DFT results

## SSeZr (space group P2/m)
PBE+D3(BJ) results
theoretical lowest direct band-gap energy E_dir: 0.504 eV